At the r2SCAN+rVV10 level, the reaction Pd(NMe2)2* → Pd vacancy + Pd(NMe2)2(g) at a top Pd atom (originally bonded to 4 Cl) on α-PdCl2(110) (1.55 nm² cell) (remark: not checked against measurements) shows a desorption energy of the etch product of 5.82 eV.

At the ωB97M-V//r2SCAN+rVV10 level, the reaction Al(CF3COO)2* + F* → Al vacancy + AlF(CF3COO)2(g) at a top Al atom (originally bonded to 3 O and 3 F) on fluorinated alpha-Al<sub>2</sub>O<sub>3</sub>(0001), 15.3 F/nm² (surface unit cell of 1.37 nm²) (remark: not checked against measurements; a state may be metastable) shows a desorption energy of the etch product of 3.02 eV.